{"compound": "CaAg2CrF8", "space_group": "P2/m", "method": "r2SCAN+U", "shear modulus μ [GPa]": 14.5, "elastic modulus (E) [GPa]": 37.6, "Poisson's ratio ν": 0.30, "density ρ [g/cc]": 4.48, "bulk modulus B [GPa]": 18.5, "universal elastic anisotropy index": 7.4}
{"compound": "Y4ZnSe2", "space_group": "C2/m", "method": "r2SCAN+rVV10", "atomic volume [A^3/atom]": 25.9}